First-principles data

Q: What does PBE give for Ti3B4C [#166]?
A: The bulk elastic modulus is 250 GPa.

Task: estimate the r2SCAN+rVV10 result for ThIF3 [#11].
Answer: bulk elastic modulus 38 GPa

Q: What does r2SCAN+U give for aluminum uranium oxide (Al2UO6) [#162]?
A: The bulk elastic modulus is 226 GPa.

Q: What does r2SCAN give for chalcopyrite CuAlS2 [I-42d]?
A: The bulk elastic modulus is 88 GPa.
In experiments on it, the bulk modulus is 94 GPa (chalcopyrite).

Task: estimate the r2SCAN result for yttrium nickel boride (YNiB2) [#63].
Answer: bulk elastic modulus 175 GPa

Q: What does r2SCAN give for Na2HgIn intermetallic [#216]?
A: The bulk elastic modulus is 28 GPa.

Q: What does r2SCAN+rVV10 give for AcAuSn intermetallic [#216]?
A: The bulk elastic modulus is 71 GPa.

Task: estimate the r2SCAN result for lutetium manganese cobalt silicide (LuMnCoSi2) [#119].
Answer: bulk elastic modulus 138 GPa